{"compound": "Ga3PAsSb", "space_group": "P3m1", "method": "GGA-PBEsol", "lowest zone-centre optic mode frequency (negative when imaginary) [cm-1]": 34.29}
{"compound": "intermetallic Ba2Bi3", "space_group": "Immm", "method": "GGA-PBEsol", "lowest zone-centre optic mode frequency (negative when imaginary) [cm-1]": 36.58}
{"compound": "WTaC2", "space_group": "Pmm2", "method": "r²SCAN", "lowest zone-centre optic mode frequency (negative when imaginary) [cm-1]": 146.7}
{"compound": "Ag2P2O7", "space_group": "C2/m", "method": "GGA-PBEsol", "lowest zone-centre optic mode frequency (negative when imaginary) [cm-1]": 52.29}